Simulation summary

Q: What does DD-r2SCAN give for Zn on Zr's site in monoclinic ZrO2 (P21/c) (net spin 1 μB at charge -1 and 0 μB at charge -2) (remark: one charge is never the lowest (negative U))?
A: The transition level above valence band (-1/-2) is 1.46 eV and the transition level below conduction band (-1/-2) is 4.55 eV.

Q: What does DFT (r2SCAN) give for a Zn atom (bonded to 4 O; 3.37 Å from the defect) at an O vacancy with one H 2.1 Å away (charge -1; as H on metal; the missing O was bonded to 1 Ga and 2 Zn; the metals nearest to the vacant site are Ga at 1.5 Å, Zn at 1.6 Å, Zn at 1.9 Å, Ga at 3.3 Å and Zn at 3.4 Å) in In-Ga-Zn oxide (amorphous, 1:1:4 metal atomic ratio) (remark: such values missed their lab check; a learned potential made the glass; it may ionize in a larger cell; metals trap two of the electrons, and in HSE06 such forms are almost never as stable as charge +1)?
A: The quadrupole coupling C_Q of ⁶⁷Zn is 25.3 MHz and the field-gradient asymmetry η is 0.76.

Q: What does HISS give for the (V(Ga)–Ca(Ga)) defect complex in wurtzite gallium mononitride (P63mc, No. 186) (total magnetization (μB): 2 for q = -2, 1 for q = -3) (remark: one charge is never the lowest (negative U); the pair isn't bound at some charges; such barriers missed their lab check, and real ones can be far lower)?
A: The Marcus capture barrier (electron capture at charge -2) is 0.26 eV and the Marcus capture barrier (hole capture at charge -3) is 1.11 eV.

Q: What does CCSD(T)//ωB97X-D3(BJ) give for the gas-phase dissociative ionization e⁻ + La(vinyl)3 → La(vinyl)2 + C2H3⁺ + 2 e⁻ (remark: not checked against measurements)?
A: The thermochemical threshold energy at 0 K is 11.96 eV.

Q: What does DFT (r2SCAN) give for the (Ge(Al)–C(Al)) defect complex in corundum (aluminium oxide) (lowest-energy configuration for each charge state) (remark: not checked against measurements)?
A: The relaxation volume (charge +2, Fermi level at the valence band top) is 3.4 Å³, the relaxation volume (charge +2, Fermi level at the conduction band bottom) is 19.3 Å³, the slope of the formation energy with tensile biaxial strain in the (001) plane (charge +2, Fermi level at the valence band top) is 189 meV/% and the slope of the formation energy with tensile strain under uniaxial stress along [100] (charge +2, Fermi level at the valence band top) is 67 meV/%.

Q: What does PBEsol on rescaled r2SCAN geometries give for an extra C atom in amorphous Ta2N (in one cell, at the highest saddle of the easiest endless path, with nearby atoms Ta 2.00, Ta 2.03, Ta 2.18, Ta 2.42 Å away, without zero-point energy) (remark: not checked against measurements; a most stable site has a host atom moved to another place, and a lower one may have been missed; an unconverged hop may be higher; for H in metallic glasses such barriers are mostly above the measured ones; a learned potential made the glass)?
A: The activation energy of diffusion is 2.93 eV.

Q: What does r2SCAN+rVV10 give for the point defect Au(Ge) in cristobalite-like germanium(IV) selenide (I-42d, No. 122)?
A: The Bader charge of the Au atom (defect charge +2) is 0.13 e, the Bader charge of the Au atom (defect charge +1) is 0.09 e, the Bader charge of the Au atom (defect charge 0) is 0.12 e, the Bader charge of the Au atom (defect charge -1) is 0.10 e, the Bader charge of the Au atom (defect charge -2) is 0.06 e and the Bader charge of the Au atom (defect charge -3) is -0.01 e.

Task: estimate the DFT (r2SCAN) result for In-Ga-Zn oxide (amorphous, 2:3:1 metal atomic ratio) (pristine structure) (remark: such values missed their lab check, which had only other elements; a learned potential made the glass).
Answer: mean size of the quadrupole coupling C_Q of ¹¹⁵In (mean over 8 quenched samples) 204 MHz, mean size of the quadrupole coupling C_Q of ¹¹⁵In (lowest of 8 quenched samples) 191 MHz, mean size of the quadrupole coupling C_Q of ¹¹⁵In (highest of 8 quenched samples) 220 MHz and scatter (1σ) of the mean size of the quadrupole coupling C_Q of ¹¹⁵In (over 8 quenched samples) 11 MHz

Q: What does HSE06 ΔSCF give for a Zr atom (bonded to 6 O at 2.02 to 2.32 Å; 2.2 Å from the defect's centre; 6.3 Å into the orthorhombic Hf0.5Zr0.5O2 from the interface) at an O vacancy (charge 0; 4.5 Å into the orthorhombic Hf0.5Zr0.5O2 from the interface) in a stack of orthorhombic Hf0.5Zr0.5O2(100) on amorphous SiO2 (remark: atoms' shifts narrowly missed their lab check; one small model of the interface; the alloy is an ordered stand-in)?
A: The core-level Zr 3d binding-energy shift (relative to the same atom without the defect) is -1.00 eV.

Task: estimate the r2SCAN ΔSCF on r2SCAN+rVV10 geometries result for a C atom (in CF2; bonded to 2 F, and to O and Si of the surface) of reacted CF2 (inserted into a surface Si-O bond) on amorphous SiO2 surface with F at an areal density of 4.1 atoms/nm² (areal coverage of 0.69 per square nanometer) (remark: its lab check passed, but had no case like this; one small patch, and a learned potential made the glass; the surface is metastable, as it has a lower form; other products may be lower).
Answer: core-level C 1s binding energy (from the vacuum level of the adsorbate-free surface, calibrated to one measured line) 296.66 eV

Task: estimate the CCSD(T)//ωB97X-D3(BJ) result for the gas-phase dissociative electron attachment e⁻ + SnMe3(iPr) → SnMe3⁻ + iPr (remark: not checked against measurements).
Answer: thermochemical threshold energy at 0 K 1.11 eV

Q: What does HSE06 on r2SCAN geometries give for an O atom (bonded to 4 Zn; 3.18 Å from the defect) at an O vacancy (charge 0; the missing O was bonded to 4 Zn; nearest metals Zn at 1.6 Å, Zn at 1.7 Å, Zn at 1.8 Å, Zn at 2.0 Å and Zn at 3.4 Å) in non-crystalline In-Zn oxide of metal composition In:Zn = 1:5 (remark: such values missed their lab check; a learned potential made the glass)?
A: The quadrupole coupling C_Q of ¹⁷O is -1.89 MHz.